Calculated properties

r2SCAN + T-matrix and Boltzmann transport predicts that an interstitial F atom (F$_{\mathrm{i}}$) in monoclinic HfO$_2$ (P2$_1$/c) (charge -1, no free-carrier scattering, 1e20 defects/cm³, axes a < b < c) (remark: this method missed its lab check on dopants that give free carriers; the defect's scattering is probably a little low; the host's anharmonic force constants fit less well than usual) has a lattice thermal conductivity at 300 K (along a) of 10.5 W/(m K), a lattice thermal conductivity at 300 K (along b) of 11.7 W/(m K) and a lattice thermal conductivity at 300 K (perpendicular to a and b) of 9.00 W/(m K). r2SCAN-D4//ωB97X-D3(BJ) predicts that the gas-phase dissociative electron attachment e⁻ + TiCl4(thf) → TiCl3(thf)⁻ + Cl (thf: tetrahydrofuran) (remark: not checked against measurements) has a thermochemical threshold energy at 0 K of 2.41 eV. rev-vdW-DF2 gives an ordered monolayer of the phosphonic acid C18H39O3P (R-PO(OH)2 → RPO3H* + ½ H2, R = octadecyl) on bare Nb(110) (3.72 molecules per nm², 2 per cell) (remark: this kind of calculation missed its lab check; such tilts were far too large) a mean tilt of the tails from the surface normal of 49 degrees. HSE06 gives the complex formed by N on the O site and Sn on the In site (NO–SnIn) in InGaZnO$_4$ (P2/m) (with its cations ordered, on the In site with 6 O neighbours at a mean 2.19 Å and the O site with 1 Ga + 3 In neighbours at a mean 2.15 Å, net spin 1 μB at charge +3 and 2 μB at charge +2, in a metastable form at charge +2) (remark: it has rearranged away from the named sites; one charge is never the lowest (negative U); the pair isn't bound at some charges) a transition level above valence band (+3/+2) of 2.72 eV and a transition level below conduction band (+3/+2) of 0.30 eV. r2SCAN+rVV10 predicts that CO adsorbed on bare TaC(100) (coverage 0.78 per nm², intact) has a deformation energy of the surface of 0.25 eV, a deformation energy of the adsorbate of 0.02 eV, an interaction energy of the deformed adsorbate and surface of -1.54 eV, a nonlocal dispersion term of the adsorption energy of -0.13 eV, a zero-point energy change on adsorption of 0.07 eV and a highest harmonic wavenumber of the adsorbate of 2034 cm-1. rev-vdW-DF2 gives cyclo[C(CC)CHCHCHCH] adsorbed on Al/Ru-terminated RuAl(110) (remark: this method missed its lab check) a formation energy (against CH4(g) and H2(g)) of 7.31 eV. HSE06 on r2SCAN geometries predicts that an O atom (bonded to 1 In and 3 Zn; 2.87 Å from the defect) at an O vacancy (charge +2; the missing O was bonded to 2 In and 2 Zn; nearest metals Zn at 2.0 Å, In at 2.4 Å, Zn at 2.6 Å, In at 2.9 Å and Zn at 3.3 Å) in a-InZnO (In:Zn = 1:5) (remark: such values missed their lab check; a learned potential made the glass) has a quadrupole coupling C_Q of ¹⁷O of -3.28 MHz. HSE06 gives the complex formed by Mg on the Al site and N on the O site (MgAl–NO) in alpha-Al$_2$O$_3$ (charge -1, spin 1/2, about C1 symmetry, nucleus: O with 4 Al at 1.85 to 1.98 Å, 2.63 Å from the atom with the most spin) a principal ¹⁷O hyperfine value (smallest in size) of -4.16 MHz, a principal ¹⁷O hyperfine value (middle in size) of -4.18 MHz, a principal ¹⁷O hyperfine value (largest in size) of -20.7 MHz and a core-polarization part of the isotropic ¹⁷O hyperfine coupling of 4.20 MHz.